LDA predicts that the (110) surface of Sc5Ir4Ga (P4/mmm) (9.1 Å film) (remark: doubtful: it includes the strain energy of another functional's geometry) has a γ_surf of 2.05 J m⁻².
r2SCAN gives the (0 0 1) LaFeSi2 surface (Cmcm) (film 4.0 angstroms in thickness) (remark: doubtful: it includes the strain energy of another functional's geometry) a γ_surf of 1.34 J m⁻².
r2SCAN gives the (1 0 0) La4In2O surface (I4/mmm) (film 9.8 angstroms in thickness) a γ_surf of 0.87 J m⁻².
MS-PBEl gives the (11-20) CaPdSeO6 surface (P312) (film 5.0 angstroms in thickness) (remark: doubtful: it includes the strain energy of another functional's geometry) a γ_surf of 1.06 J m⁻².